Task: estimate the r2SCAN result for ZrRuO4 [Cmmm].
Answer: total magnetic moment per atom 0.00 μB/atom

Task: estimate the r2SCAN result for GeSeS2 [P-1].
Answer: total magnetic moment per atom 0.00 μB/atom

Q: What does r2SCAN give for BaCuZnF7 [P21/m]?
A: The average volume per atom is 13.2 A^3/atom.

Q: What does r2SCAN give for the ilmenite-type AgSbO3(0001) surface?
A: The ionization energy is 5.60 eV.

Task: estimate the r2SCAN result for C26H22O2N6S16 [P-1] (gap: HSE06, wavelength: 589, thickness: 500).
Answer: calculated Kane energy at the minimum direct band gap 0.00 eV

Q: What does r²SCAN+U give for YMo3(BO3)4 [R32] (remark: the magnetic order is undecided)?
A: The largest atomic magnetic moment is 1.79 μ_B, the μ_0M_s is 0.00 T and the FM stabilisation energy against the most favourable competing order is -2 meV per magnetic atom.

Task: estimate the r²SCAN+rVV10 result for La3ZrS5 [C2/m] (spin-restricted).
Answer: average volume per atom 23.6 A^3/atom

Q: What does r²SCAN+U+rVV10 give for MnInO(AsO4) [P1]?
A: The total magnetic moment per atom is 0.00 μB/atom.

Task: estimate the r²SCAN+rVV10 result for CuCoCr2Te6 [I41/amd].
Answer: average volume per atom 24.3 A^3/atom

Q: What does r2SCAN give for Sr4Sn5W2O12 [P1] (spin-restricted)?
A: The average volume per atom is 17.8 A^3/atom.

Task: estimate the r²SCAN+rVV10 result for AgSbTeSe [R3m].
Answer: heat of formation -0.15 eV per atom

Task: estimate the r²SCAN+rVV10 result for Sc2Pd5Bi3 [Pm].
Answer: density ρ 9.98 g/cm3, signed distance to the hull of all other phases (positive above) 69 meV/atom, crystal binding energy relative to isolated atoms 4.46 eV per atom and total DOS at the Fermi energy 0.29 per eV per atom

Q: What does HSE06 give for CsTlI2Br2 [Pnna]?
A: The heat of formation is -0.98 eV per atom.

Q: What does r2SCAN give for ScTa3Fe7Ni [P3m1]?
A: The average volume per atom is 13.7 A^3/atom.

Q: What does r²SCAN+rVV10 give for K3Mn5Al2TiO16 [P1]?
A: The average volume per atom is 13.4 A^3/atom.

Q: What does r²SCAN+rVV10 give for PmP2O6Br [C2/m] (remark: 4f levels left out)?
A: The calculated band gap is 4.61 eV.